Calculated properties

| Crystal | Space group | Case | Theory | E_form [eV] |
|---|---|---|---|---|
| Si4C3Ge | No. 25 | neutral Ge vacancy (V_Ge), 32-atom supercell, elemental reference states | PET-OMAD-S (machine-learned potential) | 0.22 |